According to r2SCAN, SrMgRhGe2 (I-4m2) has an electrons per atom (filled shells, Rh 4d) of 8.5, a band centre from the Fermi level (filled shells, Rh 4d) of -2.15 eV, an electrons per atom (filled shells, Ge 4s) of 1.6, a band centre from the Fermi level (filled shells, Ge 4s) of -8.66 eV, an electrons per atom (filled shells, Ge 4p) of 3.5 and a band centre from the Fermi level (filled shells, Ge 4p) of -2.56 eV.
At the r2SCAN+rVV10 level, SrSc2Se4 (Cmcm) shows an electrons per atom (filled shells, Sc 3d) of 1.6, an electrons per atom (filled shells, Se 4p) of 4.9 and a band centre from the valence band top (filled shells, Se 4p) of -2.31 eV.
According to r2SCAN+U+rVV10, Tl3PbMn2Cl9 (P-3m1) has an electrons per atom (filled shells, Mn 3d) of 5.2, a band centre from the valence band top (filled shells, Mn 3d) of -2.81 eV, an electrons per atom (filled shells, Cl 3p) of 5.6 and a band centre from the valence band top (filled shells, Cl 3p) of -2.25 eV.
According to r2SCAN+rVV10, C5H6N2OSe (P2_1/c) has an electrons per atom (filled shells, C 2p) of 2.5, a band centre from the valence band top (filled shells, C 2p) of -6.14 eV, an electrons per atom (filled shells, H 1s) of 0.6, a band centre from the valence band top (filled shells, H 1s) of -6.77 eV, an electrons per atom (filled shells, O 2p) of 4.6 and a band centre from the valence band top (filled shells, O 2p) of -4.03 eV.
At the r2SCAN level, Mn2Co2Ni2InGa (P-4m2) shows an electrons per atom (filled shells, Mn 3d) of 5.7, a band centre from the Fermi level (filled shells, Mn 3d) of -2.48 eV, an electrons per atom (filled shells, Co 3d) of 7.9, a band centre from the Fermi level (filled shells, Co 3d) of -1.89 eV, an electrons per atom (filled shells, Ni 3d) of 8.9 and a band centre from the Fermi level (filled shells, Ni 3d) of -2.11 eV.
According to r2SCAN, Sc5Se4 (I4/m) has an electrons per atom (filled shells, Sc 3d) of 2.0, a band centre from the Fermi level (filled shells, Sc 3d) of -2.28 eV, an electrons per atom (filled shells, Se 4p) of 4.7 and a band centre from the Fermi level (filled shells, Se 4p) of -4.84 eV.
According to r2SCAN+rVV10, RbPH (P1) has an electrons per atom (filled shells, Rb 4p) of 6.0, a band centre from the valence band top (filled shells, Rb 4p) of -11.29 eV, an electrons per atom (filled shells, P 3p) of 4.0, a band centre from the valence band top (filled shells, P 3p) of -2.14 eV, an electrons per atom (filled shells, H 1s) of 1.0 and a band centre from the valence band top (filled shells, H 1s) of -5.76 eV.
At the r2SCAN level, Gd2MoO6 (I4_1/acd) shows an electrons per atom (filled shells, Gd 5d) of 1.1, a band centre from the valence band top (filled shells, Gd 5d) of -2.39 eV, an electrons per atom (filled shells, Gd 4f) of 7.1, a band centre from the valence band top (filled shells, Gd 4f) of -2.12 eV, an electrons per atom (filled shells, Mo 4d) of 3.4 and a band centre from the valence band top (filled shells, Mo 4d) of -4.82 eV.